Calculated properties

Calculations on IrNaS2 (P-3m1) with DFT-PBEsol yield an elastic modulus C13 of 40.83 GPa, an elastic modulus C33 of 97.01 GPa, an elastic modulus C44 of 26.97 GPa, a polycrystalline Poisson's ratio ν (Hill average) of 0.280, a longitudinal sound speed in the polycrystalline material of 4.496 km/s and a vt (polycrystal) of 2.486 km/s. Calculations on HTa (Cccm) with DFT-PBEsol yield a vt (polycrystal) of 2.257 km/s and a Debye temperature (elastic) of 349.8 K. With DFT-PBEsol, we obtain for Al3NP2 (P3m1) (-2% biaxial strain parallel to (0001)) a calculated band gap Eg of 0.0 eV. With PET-OMat-S+D3(BJ) (machine-learned potential), we obtain for ordered In0.6Al0.4P0.6As0.4 (R3m) an elastic modulus C44 of 29.20 GPa, a polycrystalline Poisson's ratio ν (Hill average) of 0.288, an empirically estimated Vickers hardness of 5.045 GPa, a longitudinal sound speed in the polycrystalline material of 5.068 km/s, a vt (polycrystal) of 2.767 km/s and a Debye temperature (elastic) of 316.8 K.